Simulation summary

ωB97M-V/C-PCM//B3LYP-D4 predicts that the aqueous cleavage of the Al-O bond of [AlF2(H2O)3-OH2]⁺ by water (neat H₂O, water-exchange pathway, 3 added explicit H₂O) (remark: this method missed its lab check) has a ΔG of the reactant complex vs. separated reactants (25 °C) of -16.8 kJ/mol.
RPBE//r2SCAN+rVV10 predicts that the reaction HBr(g) → Br(surface) + 1/2 H2(g) on initially bare Mo(211), after adsorbing 1.0 Br per nm² (0.97 nm² cell) (remark: r2SCAN+rVV10 missed its lab check; r2SCAN+rVV10's magnetism here may be an artefact) has a mean energy of reaction for building up this coverage from zero of -2.18 eV.
RPBE//rev-vdW-DF2 predicts that the reaction Cu(acac)2* → Cu(acac)* + acac* on Al-terminated θ-CuAl2(001) precovered with 1.6 acac per nm² (1.83 nm² cell, acac: acetylacetonate) (remark: the saddle has no imaginary mode on a rigid slab; the surface itself rearranges; the layer rearranges into a higher form than its reference, and a lower one may exist; the saddle is mainly another motion than the bond's breaking; the top lies below the separated reactants or products) has a TS energy vs. gas-phase reactant of -0.75 eV.
hybrid DFT (HSE06) gives Ca on Ga's site next to P on N's site in wurtzite GaN (space group P63mc) (charge 0, spin 1/2, about C3v symmetry, nucleus: Ga with 4 N at 1.91 to 2.01 Å, 5.11 Å from the atom with the most spin, mean of 3 alike) a ⁶⁹Ga nuclear quadrupole coupling eQV_zz/h of 13.9 MHz, a η of 0.26, a Voronoi atomic spin population ρ of 0.001 electrons and a Np↑ − Np↓ in the atom's PAW sphere of 0.001 electrons.
r2SCAN+rVV10 predicts that an N atom (in a molecule with no bond to the surface; bonded to N and 2 C; accepting an H bond from O) of intact adsorbed Me2NNH2 on silanol-terminated SiO2 (α-cristobalite, (101) face) with 4.9 single ≡Si–OH sites per nm² (surface coverage 0.61 nm⁻²) has a r(N-N) of 1.43 Å, an internuclear distance of the nitrogen-carbon bond of 1.46 Å, a hydrogen-bond distance to the H of the donor O–H group of 1.72 Å and a Δz above the uppermost heavy atom of the adsorbate-free surface of 1.9 Å.
r2SCAN+rVV10 gives a shorted capacitor of polar (Pca21) Hf0.5Zr0.5O2 (001) between Ta-ended TaN(111) electrodes (8 cation planes thick, ordered alloy, rock-salt TaN strained to fit the film, abrupt single-domain model, polarization counted from cubic fluorite, with 1/2 F added for each outermost cation at its top interface, polarized toward the top interface, at the interface that the polarization points toward) (remark: not checked against measurements; an electrode reconstructed; the film reconstructed here) a maximum O–cation rumpling at the film's termination (positive for O outward) of 1.55 Å.
r2SCAN+rVV10 gives the band of the rock of CH3 bonded to N (mixed with the antisymmetric N-C stretch of CH3 bonded to N; the 3rd highest in wavenumber of 3 such; 2 modes per cell) at the reacting site before the step NMe2* + H* → HNMe2 (earlier: HNMe2 dissociates at a bond to H) on bare Ru(0001) (1.0 nm² cell) (remark: not checked against measurements) an infrared intensity I⊥ (per cell, field perpendicular to the surface plane) of 0.0 km/mol.
rev-vdW-DF2 + harmonic transition-state theory gives bulkward diffusion of H at C54-phase TiSi2(131) (Si/Ti termination) (axes a < b < c, the most weakly bound atom of an adsorbed layer of 9.5 H atoms/nm² (7 per cell), with the others left on the surface, from its most stable site on the surface to that up to 2.15 Å deep, no tunneling) (remark: not checked against measurements) a decadic logarithm of the 200 °C rate coefficient in s⁻¹ of 3.6, a decadic logarithm of the 300 °C rate coefficient in s⁻¹ of 5.2 and a decadic logarithm of the 400 °C rate coefficient in s⁻¹ of 6.4.
DD-RSH-CAM predicts that the point defect Ru_i in Al3InP4 (space group #215) (ordered phase of the alloy) (remark: a lower state may be missing; this method missed its lab check on levels) has an E_ZPL (electron capture, initial charge +1) of 1.32 eV, a reorganisation energy λ for electron capture by a centre of charge +1 of 0.26 eV, a mean phonon energy ħω for electron capture at q = +1 of 34 meV, a lower bound on the electron–phonon coupling strength (Huang–Rhys S) for electron capture at defect charge +1 of 7.6, a classical ΔEb for nonradiative electron capture at charge +1 of 1.09 eV and a luminescence band maximum for radiative capture of an electron by the defect with charge +1 of 1.07 eV.
ωB97X-D3(BJ) predicts that the product complex of the gas-phase abstraction TaH3Cp2 + F → TaH2Cp2 + HF (multiplicity: doublet) has a Ta-H internuclear distance for the bond broken in going from reactants to products of 2.68 Å, a MBO(Ta–H) for the bond broken during the reaction of 0.08, a F-H bond distance (bond that forms during the reaction) of 0.96 Å and a F-H Mayer bond order (bond formed by the reaction) of 0.85.
hybrid DFT (HSE06) gives the point defect Pt_Mg in B1 magnesia (charge +1, spin 1/2, about D4h symmetry, nucleus: Mg with 6 O at 2.07 to 2.18 Å, 4.24 Å from the atom with the most spin, mean of 4 alike) a ²⁵Mg quadrupolar coupling constant CQ of 4.47 MHz, a η of 0.07 and a Voronoi atomic spin population ρ of 0.001 electrons.
DD-PBE0 on HSE06 geometries predicts that Fe on La's site in hexagonal La2O3 (space group P-3m1) (charge +1, spin 3, about Cs symmetry, nucleus: La with 7 O at 2.33 to 2.71 Å, 3.38 Å from the atom with the most spin) has a Voronoi atomic spin population ρ of 0.000 electrons.
LAK on r2SCAN geometries gives an O atom (bonded to 1 In and 2 Ga at 1.88 to 2.23 Å) in amorphous In-Ga oxide (In:Ga = 1:1) (defect-free, quenched sample 5) (remark: such values missed their lab check; a learned potential made the glass) a C_Q(¹⁷O) of 4.74 MHz.
DFT (PBEsol) gives diffusion of the substitutional Cl–Al-vacancy pair along the Σ3 (112)[1-10] STGB of CsCl-type RhAl (remark: not checked against measurements) a [1-10] migration barrier of 2.76 eV, a [11-1] migration barrier of 3.41 eV, a lowest-direction migration energy relative to bulk of 0.61 eV and a migration barrier in the easiest direction minus the bulk's, plus the segregation energy of -0.53 eV.
TASK on r2SCAN geometries predicts that α-phase Ga2O3 (R-3c) where Sb occupies 1.56% of the Ga sites, dopant density 6.5 × 10²⁰ cm⁻³ (regularly spaced neutral dopants, constrained to the pristine r2SCAN cell, no SO coupling) (remark: not checked against measurements; other states lie between the host-like edges) has a calculated change in Eg with doping (host-like valence edge to host-like conduction edge) of 0.180 eV.
rev-vdW-DF2 gives atomic H adsorbed on Al/Sc-terminated Al3Sc(111) precovered with 2.5 acac per nm² (2.03 nm² cell, acac: acetylacetonate) (remark: this method missed its lab check on clean surfaces; the clean surface's cell may differ in width) a change in adsorption energy relative to the clean surface (positive = weaker binding) of 0.13 eV.
DFT (r2SCAN) gives the Al_Si-Li_i complex in diamond cubic silicon (charge 0, C3v symmetry, local vibrational mode: the only one, shared by the defect's Al and Li) a kinetic energy distribution (KED) fraction for the Al atom in the defect of 0.38, a kinetic energy distribution (KED) fraction for the Li atom in the defect of 0.18, a fractional contribution to the mode kinetic energy from a Si neighbour 2.37 Å away from the Al of the defect of 0.16, a higher of the kinetic energy distribution (KED) fractions for the 2 silicon atoms 2.48 Å from the defect's lithium of 0.06, a lower of the kinetic energy distribution (KED) fractions for the 2 silicon atoms 2.48 Å from the defect's lithium of 0.02 and a fractional contribution to the mode kinetic energy from a Si neighbour 2.46 Å away from the Al of the defect of 0.02.
DD-r2SCAN + one-dimensional multiphonon theory with HSE06 coupling predicts that the point defect Cd_Ti in antiferrodistortive STO (total spin moment of 1 μB in the +1 charge state and 0 μB in the 0 charge state, with a metastable structure in the 0 charge state) (remark: depends on the cell's size; may include a distortion of the host itself; from an extrapolated curve; such values missed their lab check badly, and real capture can be far faster) has a direct non-radiative multiphonon capture cross-section for holes at room temperature, defect initially in charge state 0 of 2.7e-16 cm².
DFT (r2SCAN) gives an O vacancy with added 2 F near the interface of SiO2 on relaxed Si0.5Ge0.5(001) (0.0 Å deep in a-SiO2, measured from interface 1) (remark: one site in one model; shallow levels aren't counted) a sole stable charge state within the Si0.5Ge0.5 band gap of 0.00 e.
RPBE//r2SCAN+rVV10 gives the reaction SbH3(g) → SbH2* + H* (dissociative adsorption; SbH2 goes to the Ge atom and H to the Sn atom) at neighbouring atoms of two dimers in one row (bare Ge and bare Sn) on clean Ge(001)-2×1 (2.56 nm² cell) (remark: r2SCAN+rVV10 missed its lab check on barriers; a barrierless path may exist) an activation energy with respect to the adsorbed reactant of 0.49 eV, an ETS − E(separated reactants) of 0.34 eV and a backward reaction barrier of 0.87 eV.
optB88-vdW//rev-vdW-DF2 gives the reaction HMe-amd* → Me-amd* + H* on Al-terminated Ni2Al3(10-11) (HMe-amd: N,N'-dimethylacetamidine, Me-amd: N,N'-dimethylacetamidinate) (remark: not checked against measurements) a reaction energy for separately adsorbed reactants and products of -0.60 eV.
hybrid DFT (HSE06) gives the Si_Ga-H_i complex in zinc-blende gallium(III) phosphide (space group #216) (charge +1, spin 1/2, about C3v symmetry, nucleus: P with 1 Si at 2.24 Å and 3 Ga at 2.38 to 2.41 Å, 4.31 Å from the atom with the most spin, mean of 3 alike) (remark: this charge is never the stable one) a Voronoi atomic spin population ρ of 0.024 electrons, a Np↑ − Np↓ in the atom's PAW sphere of 0.005 electrons and a Nd↑ − Nd↓ in the atom's PAW sphere of 0.004 electrons.
DFT (r2SCAN) gives GaP (F-43m) with C replacing 3.12% of the P atoms (7.7×10²⁰ cm⁻³) (regularly spaced neutral dopants, constrained to the pristine r2SCAN cell, no SO coupling) (remark: not checked against measurements) a number of valence-band holes per acceptor of 1.
r2SCAN ΔSCF on r2SCAN+rVV10 geometries gives a surface W atom (bonded to 10 W, and to Zn of the adsorbate; level with the adsorbate-free surface's top heavy atom; one of 3 alike) beside intact adsorbed ZnEt2 on bare W(110) (coverage 0.88 per nm²) (remark: its lab check passed, but had no case like this; at best metastable, as a reacted form is lower) a W 4f7/2 core-level binding energy (CLBE, Fermi-level reference, aligned to one measured peak) of 31.16 eV, a tungsten 4f7/2 core-electron binding energy shift (ΔCEBE) from the same level in the substrate of -0.23 eV, a W 4f7/2 initial-state shift vs. the substrate line of -0.14 eV and a W 4f7/2 core-level shift from the substrate line (final-state part only) of -0.09 eV.
r2SCAN on HSE06 geometries gives the Al_B-O_N complex in h-boron nitride (at the experimental lattice constants, 0 charge state, spin-1/2, near-Cs symmetry) a total spin population on the Al atoms of 0.26 electrons, a total spin population on the B atoms of 0.43 electrons, a total spin population on the N atoms of 0.25 electrons and a total spin population on the O atoms of 0.06 electrons.
LAK on r2SCAN geometries gives an In atom (bonded to 5 O; 2.67 Å from the defect) at interstitial H (charge +1; as a hydroxyl; nearest metals Zn at 2.4 Å, Zn at 2.4 Å, Zn at 2.5 Å, Zn at 2.6 Å and Zn at 2.7 Å) in amorphous In-Zn oxide (In:Zn = 1:5) (remark: such values missed their lab check, which had only other elements; a learned potential made the glass; includes a lasting rearrangement of the glass) a QCC C_Q for In-115 of 186 MHz.
optB88-vdW//rev-vdW-DF2 gives the reaction Sc(Me-amd)2* → Sc(CH3NC(CH3)NCH2)(Me-amd)* + H* on Sc/Si-terminated ScSi(010) (axes c < a < b) (Me-amd: N,N'-dimethylacetamidinate) (remark: this method puts whole depositions too far uphill) a reaction energy for separately adsorbed reactants and products of -0.01 eV.
hybrid DFT (HSE06) gives an adatom of Cs on free-standing monolayer 2H-MoS2 (remark: a further charge may be stable) a stable charge state at midgap Fermi level of 1 e, a largest stable q (signed) of 1 e and a stable charge state, min. of 0.00 e.
DFT (r2SCAN) gives anatase TiO2 (I41/amd) with Ce/(Ce+Ti) = 1.56% (4.6×10²⁰ cm⁻³) (ordered doping, neutral -42m-symmetry centers, lattice parameters constrained to those of the undoped r2SCAN crystal) (remark: not checked against measurements) an average bond length around Ce of 2.163 Å, a shortest nearest-neighbour bond length at the cerium atom of 2.123 Å, a longest bond distance from Ce to its first coordination shell of 2.242 Å, a deviation of the cerium position from the ideal site of 0.00 Å and a mean radius R1 of the replaced atom's first coordination shell in the dopant-free host of 1.951 Å.
rev-vdW-DF2 gives an ordered monolayer of the carboxylic acid C12H24O3 (R-COOH → RCOO* + ½ H2, R = 11-hydroxyundecyl) on Ir(111) (clean surface) (grafting density 3.93 molecules/nm², 1 per simulation cell) (remark: this kind of calculation missed its lab check) a SAM thickness (uncoated surface's top atom to molecules' top atom, H atoms excluded) of 12.6 Å.
hybrid DFT (HSE06) gives the point defect Ag_Nb in zeta-niobium(V) oxide (Δμi = 0 for all elements, relative to the elemental phases) (remark: a hybrid suits this metal reservoir poorly; not checked against measurements) a defect formation energy with EF halfway between the VBM and CBM of 11.84 eV, a most stable charge state with the Fermi level at midgap of -3 e, an E_f(q = +5, EF = E_VBM) of 6.02 eV, an E_f(q = +1, EF = E_VBM) of 10.99 eV, an E_f(q = -3, EF = E_VBM) of 17.96 eV and an E_f(q = -4, EF = E_VBM) of 20.51 eV.
DFT (r2SCAN) predicts that O diffusion along the coincidence interface of Ru(0001) with N-terminated TiN(111) (matched at 16:13 surface cells, rotated by 13.9°, TiN strained by 0.3% and 0.3%) (remark: this method missed its lab check; an idealized interface) has a relative stability of substitutional O (energy above the lowest-energy O state there) of 0.00 eV.